First-principles data

| Compound | Case | Method | Remark | Energy of mixing from BiSbSe2Te and BiSbS2Te as such sheets [meV/atom] |
|---|---|---|---|---|
| BiSbSeSTe | 2D sheet | SevenNet-l3i5+D3(BJ) (machine-learned potential) | doubtful: the cell and its end members may not have kept one structure | 0.101 |